Calculated properties

Task: estimate the DFT (PBEsol) result for Fe2Pt2PdNi (Cm).
Answer: mean density of states in a window of roughly ±0.2 eV centred on EF 0.907 states/eV per atom, near-EF spin polarization -52.86 %, Hill shear modulus 95.12 GPa, isotropic Young's modulus in the Voigt–Reuss–Hill (VRH) scheme 249.7 GPa, highest spin magnetic moment among all atomic sites 3.044 Bohr magnetons and polycrystalline Poisson's ratio ν (Hill average) 0.313

Q: What does hybrid DFT (HSE06) give for orthorhombic Fe3PtNi4 (#65)?
A: The calculated VBM–CBM gap is 0.00 eV.

Task: estimate the r2SCAN+D3(BJ) result for the neutral Se vacancy (VSe) (next to 6 Sr) in rhombohedral Sr3Bi2Se6 (#166) (33-atom cell) (remark: doubtful).
Answer: total spin magnetic moment of the cell 0.249 Bohr magnetons and highest spin magnetic moment among all atomic sites 0.011 Bohr magnetons

Task: estimate the DFT (LDA) result for the (110) surface of tetragonal V2MoRu3 (#123) (8.2 Å film) (remark: doubtful: it includes the strain energy of another functional's geometry).
Answer: surface energy per unit area 3.13 J m⁻²

Task: estimate the DFT (PBEsol) result for tetragonal AgSn (#87).
Answer: ΔEf 0.02 eV/atom

Q: What does DFT (PBEsol) give for the (11-20) surface of trigonal Ru5RhPt2 (#156) (5.4 Å film)?
A: The WF is 4.81 eV.

Q: What does HISS give for the (100) surface of orthorhombic BeCdSe2 (#31) (9.7 Å film)?
A: The calculated VBM–CBM gap is 3.39 eV.

Q: What does HISS give for A15 Nb3Si (#223)?
A: The mean density of states in a window of roughly ±0.4 eV centred on EF is 0.846 states/eV per atom.

Task: estimate the optPBE-vdW result for Ti substituting for Mo (site 3 of 3) in Ta6WMo5 (C2/m) (1 in 10).
Answer: mean density of states in a window of roughly ±0.4 eV centred on EF 0.810 states/eV per atom

Task: estimate the HISS result for an isolated sheet of rhombohedral MnC2O6 (#148) (1 layer).
Answer: conduction-band effective mass 5.51 mₑ

Q: What does hybrid DFT (HSE06) give for the (110) surface of tetragonal Mg3La4Sc (#123) (11.0 Å film)?
A: The mean density of states in a window of roughly ±0.2 eV centred on EF is 0.874 states/eV per atom.

Task: estimate the DFT (PBEsol) result for trigonal ordered Al0.875In0.125P (#164).
Answer: average volume per atom 16.5 Å³ per atom

Q: What does HISS give for Ga2Al6B8CN15 (P1) (remark: doubtful)?
A: The calculated E_gap (HOMO-LUMO) is 2.095 eV.

Task: estimate the r2SCAN+rVV10+SOC result for an isolated sheet of orthorhombic WReSSe3 (#31) (1 layer) (remark: doubtful: the cells may differ in a second way, such as a distortion that only some of them made, so their differences needn't come from the stated change).
Answer: WF 4.45 eV

Task: estimate the DFT (PBEsol) result for a neutral P-on-In antisite (PIn) (site 2 of 2) in monoclinic ordered In0.75Al0.25P0.5As0.5 (#5) (32-atom cell) (remark: doubtful).
Answer: total spin magnetic moment of the cell 0.177 Bohr magnetons and highest spin magnetic moment among all atomic sites 0.022 Bohr magnetons

Task: estimate the DFT (PBEsol) result for the (110) surface of tetragonal NaTaN2 (#122) (3.8 Å film).
Answer: ionisation energy 4.02 eV

Task: estimate the DFT (r2SCAN) result for the neutral Al vacancy (VAl) (next to 1 As and 3 Sb) in monoclinic Ga2AlAsSb2 (#6) (24-atom cell).
Answer: average nearest-neighbor outward relaxation at the defect site -0.180 Å and maximum host-atom displacement 0.273 Å

Task: estimate the DFT (r2SCAN) result for the (100) surface of tetragonal LaNi2SnP (#129) (6.4 Å film).
Answer: mean density of states in a window of roughly ±0.2 eV centred on EF 0.567 states/eV per atom

Task: estimate the DFT (r2SCAN) result for orthorhombic WSSe (#51) (remark: doubtful).
Answer: conduction-band effective mass 0.49 mₑ

Task: estimate the HISS result for orthorhombic PbO2 (#62) (remark: doubtful: the average over energy may be far from the value at the Fermi level itself, and can even change the other way).
Answer: mean density of states in a window of roughly ±0.4 eV centred on EF 0.014 states/eV per atom

Q: What does OFR2 give for a Cl substitutional on F (ClF) (site 5 of 6) in triclinic AuAs2F12 (#2) (1 in 24) (remark: doubtful: it includes the strain energy of another functional's geometry)?
A: The ΔE_sub is 1.23 eV.

Q: What does r2SCAN+D3(BJ) give for the (11-20) surface of rhombohedral Mg3TiRh4 (#166) (4.3 Å film) (remark: doubtful: it includes the strain energy of another functional's geometry)?
A: The surface energy per unit area is 2.13 J m⁻².

Task: estimate the TM result for the (101) surface of tetragonal YB4 (#127) (5.2 Å film) (remark: doubtful: it includes the strain energy of another functional's geometry).
Answer: surface energy per unit area 2.60 J m⁻²

Q: What does PET-OMat-S (machine-learned potential) give for rhombohedral Y2Co3Al (#166)?
A: The ΔEf is -0.30 eV/atom.